Calculated properties

Mg-based ZIF with Cl at ring position 2 and H at ring positions 4 and 5; PBE-D3; refraction index: 1.312; relative static permittivity ε$_r$(0): 1.99; ρ: 0.852 g cm⁻³
Pb$_2$OS (P4/nmm, #129); HSE06+D3, of the electrons alone, at long wavelengths; optical refractive index: 2.870; refractive index anisotropy (Δn): 0.336
Zn-based ZIF with Cl at ring position 2 and Br at ring positions 4 and 5; PBE-D3; refraction index: 1.546; relative static permittivity ε$_r$(0): 2.72; largest cavity diameter (LCD): 8.37 Å
BePb$_6$I$_{14}$ (R3, #146); r2SCAN, of the electrons alone, at long wavelengths; optical refractive index: 2.270; refractive index anisotropy (Δn): 0.251
ATO-type SiO$_2$ containing 6 bridging CH$_2$ groups; PBE perturbation theory; refraction index: 1.539
YInSe2 (R-3m); r2SCAN, of the electrons alone, at long wavelengths; optical refractive index: 2.878; refractive index anisotropy (Δn): 0.210
LiSiBO$_4$ (C222$_1$, #20); r2SCAN, of the electrons alone, at long wavelengths; optical refractive index: 1.614; refractive index anisotropy (Δn): 0.010
Zr$_3$PbSi$_4$O$_{16}$ (P$\bar{4}$m2, #115); r2SCAN, of the electrons alone, at long wavelengths; optical refractive index: 2.018; refractive index anisotropy (Δn): 0.008